Calculated properties

Q: What does r²SCAN give for Mg3(BO3)(OH)3 (space group P63/m)?
A: The bulk modulus is 114 GPa.

Q: What does r2SCAN+rVV10 shifted to the HSE06 gap give for Cd₂K₂Te₂S (space group C2/m)?
A: The refractive index at long wavelengths is 2.35, the electronic permittivity is 5.51, the refractive index at 589 nm is 2.58, the birefringence at long wavelengths is 0.097, the birefringence at 589 nm is 0.169 and the onset of direct absorption at 1 per μm is 2.50 eV.

Q: What does r²SCAN give for Ba2PtSn2 (space group C2/m)?
A: The interband ε2 (3 eV) is 9.1 and the interband ε2 (5 eV) is 6.0.

Q: What does r2SCAN+U give for Ga₃CoNa₃O₈ (space group R3̄m)?
A: The electrons per atom (filled shells, O 2p) is 5.0 and the band centre from the valence band top (filled shells, O 2p) is -2.23 eV.

Q: What does r2SCAN+rVV10 give for KSb₅S₈ (space group Pc)?
A: The electron mass (at 19° from c) is 0.67 m_e, the electron mass (at 19° from the normal to the bc plane) is 1.5 m_e and the electron mass (along b) is 4.5 m_e.

Task: estimate the r²SCAN result for PuNp₂Sr₃N₆ (space group C2/m).
Answer: sizes of spin moments (with spin-orbit coupling, Np) 2.39 μB, sizes of spin moments (with spin-orbit coupling, Pu) 3.76 μB, sizes of spin moments (with spin-orbit coupling, N) 0.15 μB and net spin moment (with spin-orbit coupling) 9.58 μB per formula unit

Task: estimate the r2SCAN+U result for Ce2Te4O11 (space group C2/c).
Answer: magnetisation 0.087 T

Task: estimate the r²SCAN result for Pt₃Mg₂Sb (space group R3̄m).
Answer: volume 18.1 Å³/atom